Computed values

Ge3PO4F3 (P1) by GGA-PBEsol => ΘD (elastic) 192.8 K
SiN2 (Pa-3), -1% uniaxial strain along [111] by HSE => calculated band-gap energy 6.8 eV